Simulation summary

At the r2SCAN+U level, CsMnCl3 (Pm-3m) shows a magnetization M of 0.00 μB/atom.

According to r2SCAN+rVV10, FeSbSe (P2_1/c, No. 14) has a formation energy from the elements of -0.17 eV atom⁻¹.

According to GGA-PBE, Pd3Pt2In6 (P4/mmm, No. 123) has an incompressibility of 106 GPa.

At the r2SCAN+rVV10 level, NaAlS2 (I-42d) shows a ρ of 2.14 g/cm^3, a formation energy with respect to competing phases of -45 meV per atom and an atomization energy per atom of 4.17 eV atom⁻¹.

According to GGA-PBE, Ag2MnO3 (C2/m) has a max. atomic moment of 2.43 Bohr magnetons, a μ0M of 0.00 T and an energy advantage of parallel spin alignment over the best alternative arrangement of -38.2 meV per magnetic atom.

According to GGA-PBE, Ac2TeI2 (R-3m) has a formation energy from the elements of -1.45 eV atom⁻¹.

At the r²SCAN level, Tl3CrWCl9 (R3m, No. 160) shows a cell volume per atom of 26.7 Å³/atom.

According to GGA-PBE, Ce2Ir7 (R-3m, No. 166) has a cell volume per atom of 18.0 Å³/atom.

At the GGA-PBEsol level, Fe2Al2Si (I4/mmm, No. 139) shows a cell volume per atom of 11.5 Å³/atom.

According to r²SCAN, rubidium periodate (RbIO4) (I4_1/a, No. 88) has a formation energy from the elements of -0.75 eV atom⁻¹.

According to r²SCAN, BaCu2P4 (Fddd, No. 70) has a formation energy from the elements of -0.58 eV atom⁻¹.

According to PBE force theorem, Monte Carlo, YCo6 (P4_2/mnm, No. 136) (transition: Curie) has a TC (magnetic force theorem) of 1074 K.